First-principles data

Compound; Space group; System; Method; Calculated band-gap energy [eV]
K2TeSe3; P21/c; (001) surface, 18.8 Å film; HSE06 hybrid DFT; 2.69
(001)-oriented monoclinic PdNi₂Sn₄ surface; #12; 15.2 Å film; HSE06 hybrid DFT; 0.00